First-principles data

crystal; space group; system; functional; remark; result; experiment
cubic Cu; Fm-3m, no. 225; -; DFT (PBEsol); -; a 3.558 angstrom; a = 3.6 Å
diamond cubic Si(111) surface; Fd-3m, no. 227; 12.6 Å film, hydrogen-capped; HSEsol; -; calculated direct gap Eg,dir 2.378 eV; bulk Si (Fd-3m): smallest direct gap 3.5 eV (approximate value)
orthorhombic Cs2PtH3F3(110) surface; Fmm2, no. 42; 12.4 Å film; HSE06 hybrid DFT; -; ionization potential (IP) 6.33 eV; -
monoclinic ordered Sn0.5Ge0.5Te(010) surface; Cm, no. 8; 4.3 Å film; DFT (PBE); -; calculated direct gap Eg,dir 0.693 eV; -
orthorhombic Y3NbO7; Cmcm, no. 63; -; DFT (PBE); -; "density ρ 5.363 g cm⁻³; average nearest-neighbor distance 2.096 angstrom; a 10.59 angstrom; b-axis length 7.351 angstrom; lattice parameter c 7.504 angstrom; average distance between Y and its 4 nearest neighbours 2.295 angstrom"; -
monoclinic ordered In0.5Ga0.5Se; Pm, no. 6; -; PET-OMat-S+D3(BJ) (machine-learned potential); -; incompressibility 28 GPa; -
hexagonal La2O2S(10-11) surface; -; 9.3 Å film; DFT (PBEsol); -; E_surf 0.61 J/m²; -
GaAlBi2; P3m1; -; SevenNet-l3i5 (machine-learned potential); -; "arithmetic mean of the Voigt and Reuss shear moduli 11.23 GPa; Young's modulus (Voigt–Reuss–Hill average) 30.71 GPa; C11 56.03 GPa; C12 33.68 GPa; C13 28.04 GPa; C33 56.20 GPa"; -
S; Pm-3m; (001) surface, 15.2 Å film; DFT (PBEsol); doubtful: the cells may differ in a second way, such as a distortion that only some of them made, so their differences needn't come from the stated change; E_surf 0.15 J/m²; -
monoclinic PtCu(100) surface; C2/m, no. 12; 10.6 Å film; DFT (PBEsol); -; E_surf 2.17 J/m²; -
orthorhombic Li2PdO2(010) surface; Immm, no. 71; 3.8 Å film; DFT (PBEsol); -; ionization potential (IP) 3.88 eV; -
trigonal ZrSiC2; P3m1, no. 156; neutral vacant carbon site (next to 4 Zr), 32-atom cell, from the pure elements; SCAN; doubtful: it includes the strain energy of another functional's geometry; defect formation energy 1.73 eV; -
AlGa3P4; P-43m; -; PBE0; doubtful: it includes the strain energy of another functional's geometry; ΔE_mix vs. F-43m AlP and F-43m GaP 1.921 meV per atom; -
InGaZnO4; R3m; -; DFT (PBEsol); -; "a 3.312 angstrom; lattice parameter c 25.74 angstrom"; -
monoclinic ordered Hf0.5Zr0.5In; P21/m, no. 11; -; DFT (PBEsol); -; calculated E_gap 0.00 eV; -
Bi2ScSbSe2Te4; Pm; sheet, 1 layer; HSE06 hybrid DFT; doubtful; EA 4.32 eV; -
orthorhombic K2MnPI; Ima2, no. 46; neutral phosphorus-on-manganese antisite, 30-atom cell; DFT (PBE); not the ground state; "net spin magnetic moment per cell 24 μB; maximum spin magnetic moment on a single atom 3.967 μB"; -
rhombohedral VCoNiSi3(11-20) surface; R3m, no. 160; 3.8 Å film; DFT (PBEsol); -; work function 4.77 eV; -
Ti3CoPt2GeSi2; Amm2; -; DFT (PBEsol); -; "density ρ 9.367 g cm⁻³; average nearest-neighbor distance 2.414 angstrom; a 3.779 angstrom; b-axis length 11.01 angstrom; lattice parameter c 6.151 angstrom; average distance between Co and its 12 nearest neighbours 2.686 angstrom"; -
cubic MgIr2Si(110) surface; Fm-3m, no. 225; 8.4 Å film; optB88-vdW; -; DOS near EF (about ±0.2 eV) 0.473 states/eV per atom; -
trigonal Al6As2PSb3; P31m, no. 157; neutral vacant arsenic site, 36-atom cell, from the pure elements; DFT-LDA; doubtful: it includes the strain energy of another functional's geometry; defect formation energy 3.79 eV; -
ZrTiN2; P4/mmm; neutral O interstitial, 32-atom cell, from the pure elements; DFT (PBE); -; defect formation energy -0.08 eV; -
monoclinic W2Mo5(110) surface; C2/m, no. 12; 13.0 Å film; EAM (force field); -; E_surf 2.52 J/m²; -
tetragonal NaZnP(100) surface; P4/nmm, no. 129; 12.0 Å film; DFT (PBEsol); -; EA 2.96 eV; -